Simulation summary

Sc in Fm-3m; r2SCAN; volume-normalised absorption cross-section of a small spherical particle in water over 400–700 nm 23 μm²/μm³; volume-normalised absorption cross-section of a small spherical particle in water over 700–1350 nm 7.6 μm²/μm³
Ni2RhZnN in P4/mmm, #123; r2SCAN; volume-normalised absorption cross-section of a small spherical particle in water over 400–700 nm 21 μm²/μm³; volume-normalised absorption cross-section of a small spherical particle in water over 700–1350 nm 7.7 μm²/μm³
Zr2Ir3Ge in R-3m, #166; r2SCAN; volume-normalised absorption cross-section of a small spherical particle in water over 400–700 nm 14 μm²/μm³; volume-normalised absorption cross-section of a small spherical particle in water over 700–1350 nm 4.5 μm²/μm³
Y3Mg3Ni2 in C2/m, #12; r2SCAN; volume-normalised absorption cross-section of a small spherical particle in water over 400–700 nm 20 μm²/μm³; volume-normalised absorption cross-section of a small spherical particle in water over 700–1350 nm 7.1 μm²/μm³
Ti3CTe3 in P21/m, #11; r2SCAN+rVV10; volume-normalised absorption cross-section of a small spherical particle in water over 400–700 nm 14 μm²/μm³; volume-normalised absorption cross-section of a small spherical particle in water over 700–1350 nm 6.0 μm²/μm³
YRu3B2 in P6/mmm, #191; r2SCAN; volume-normalised absorption cross-section of a small spherical particle in water over 400–700 nm 17 μm²/μm³; volume-normalised absorption cross-section of a small spherical particle in water over 700–1350 nm 4.6 μm²/μm³
In3GaBi in P21/m; r2SCAN+rVV10; volume-normalised absorption cross-section of a small spherical particle in water over 400–700 nm 6.4 μm²/μm³; volume-normalised absorption cross-section of a small spherical particle in water over 700–1350 nm 2.0 μm²/μm³
Mg5In6Sn in Immm; r2SCAN; volume-normalised absorption cross-section of a small spherical particle in water over 400–700 nm 4.9 μm²/μm³; volume-normalised absorption cross-section of a small spherical particle in water over 700–1350 nm 1.4 μm²/μm³
Ni2PdAl3 in P4/mmm, #123; r2SCAN; volume-normalised absorption cross-section of a small spherical particle in water over 400–700 nm 22 μm²/μm³; volume-normalised absorption cross-section of a small spherical particle in water over 700–1350 nm 7.3 μm²/μm³
Sc5Pd6Cu in Immm, #71; r2SCAN; volume-normalised absorption cross-section of a small spherical particle in water over 400–700 nm 27 μm²/μm³; volume-normalised absorption cross-section of a small spherical particle in water over 700–1350 nm 6.1 μm²/μm³
MgCu6Zn5 in Cmmm, #65; r2SCAN; volume-normalised absorption cross-section of a small spherical particle in water over 400–700 nm 25 μm²/μm³; volume-normalised absorption cross-section of a small spherical particle in water over 700–1350 nm 0.61 μm²/μm³
Mg2HfPd3 in P4/mmm, #123; r2SCAN; volume-normalised absorption cross-section of a small spherical particle in water over 400–700 nm 30 μm²/μm³; volume-normalised absorption cross-section of a small spherical particle in water over 700–1350 nm 5.4 μm²/μm³
Ba2Au3Zn2 in Cmcm, #63; r2SCAN; volume-normalised absorption cross-section of a small spherical particle in water over 400–700 nm 30 μm²/μm³; volume-normalised absorption cross-section of a small spherical particle in water over 700–1350 nm 5.5 μm²/μm³
ScMgAu4 in C2/m; r2SCAN; volume-normalised absorption cross-section of a small spherical particle in water over 400–700 nm 20 μm²/μm³; volume-normalised absorption cross-section of a small spherical particle in water over 700–1350 nm 7.2 μm²/μm³
Pd6Ge2P in P-62m, #189; r2SCAN; volume-normalised absorption cross-section of a small spherical particle in water over 400–700 nm 16 μm²/μm³; volume-normalised absorption cross-section of a small spherical particle in water over 700–1350 nm 4.5 μm²/μm³
Sr2Pt4InGa3 in P-4m2, #115; r2SCAN; volume-normalised absorption cross-section of a small spherical particle in water over 400–700 nm 28 μm²/μm³; volume-normalised absorption cross-section of a small spherical particle in water over 700–1350 nm 5.0 μm²/μm³